Calculated properties

With r2SCAN+rVV10, we obtain for the (001) face of trigonal NiSe₂ (nickel selenide) (P3̄m1) (NM calculation) a surface energy of 0.29 J/m².
Calculations on the (103) face of tetragonal LiHS (P4/nmm) with r2SCAN+rVV10 yield a surface energy of 0.20 J/m².
Calculations on the (101̄0) face of trigonal Na₂CoIrS₄ (sodium cobalt iridium sulfide) (P3̄m1) (NM calculation) with r2SCAN+rVV10 yield a surface energy of 0.93 J/m².
With r2SCAN, we obtain for the (111) face of cubic BaIr₂ intermetallic (Fd3̄m) a surface energy of 0.54 J/m².
With PBE, we obtain for the (001) surface of CsPt2Ge2 (I4/mmm) (another cut) a surface energy of 0.38 J/m².
With r2SCAN, we obtain for the (111) surface of B2 ScMg (Pm-3m) a surface energy of 1.34 J/m².
Calculations on the (0001) face of hexagonal BaTh₂Au₂Si₄ (barium thorium gold silicide) (P6̄m2) with PBE yield a surface energy of 0.84 J/m².
With PBE, we obtain for the (111) surface of Th3Ga4 (P-4m2) a surface energy of 1.13 J/m².
Calculations on the (131) face of orthorhombic KInCl₂ (potassium indium chloride) (Cmcm) with r2SCAN+rVV10 yield a surface energy of 0.20 J/m².
With PBE, we obtain for the (111) face of cubic Pa₃U intermetallic (Pm3̄m) a surface energy of 1.52 J/m².
Calculations on the (010) face of monoclinic K₂Pd₆Sb (potassium palladium antimonide) (C2/m) with r2SCAN yield a surface energy of 0.73 J/m².
Calculations on the (101) surface of BaZnBiSb (I4/mmm) with r2SCAN+rVV10 yield a surface energy of 0.61 J/m².
With r2SCAN+rVV10, we obtain for the (041) surface of Y2Ni2Pb (Cmmm) (no spin) a surface energy of 1.29 J/m².
With r2SCAN, we obtain for the (010) face of monoclinic Nb₃Os₂CuSn₃ intermetallic (Cc) a surface energy of 1.96 J/m².
With r2SCAN+rVV10, we obtain for the (110) face of monoclinic BaIr₂Ge₂ (barium iridium germanide) (P2₁/c) a surface energy of 1.11 J/m².
Calculations on the (21-30) surface of Hf2NiPt5 (P-62m) (no spin) with r2SCAN yield a surface energy of 2.18 J/m².
Calculations on the (111) face of altaite (PbTe) with r2SCAN yield a surface energy of 0.32 J/m².
With r2SCAN, we obtain for the (111) surface of Heusler Cu2ZrAl (Fm-3m) a surface energy of 1.90 J/m².
With r2SCAN+rVV10, we obtain for the (101̄1) face of hexagonal ThAuSn intermetallic (P6₃mc) a surface energy of 1.26 J/m².
With r2SCAN+rVV10, we obtain for the (101) surface of Hf2Ga (I4/mcm) a surface energy of 2.22 J/m².
With PBE, we obtain for the (100) face of cubic BaAu intermetallic (Fm3̄m) a surface energy of 0.30 J/m².
With r2SCAN+rVV10, we obtain for the (010) face of orthorhombic LaRh intermetallic (Cmcm) a surface energy of 0.89 J/m².
With r2SCAN+rVV10, we obtain for the (112) surface of AuIn (Cmcm) a surface energy of 0.95 J/m².
With r2SCAN+rVV10, we obtain for the (101̄) face of monoclinic TlPb₂Cl₄F₃ (C2/m) (remark: perhaps lowered by a distortion) a surface energy of 0.18 J/m².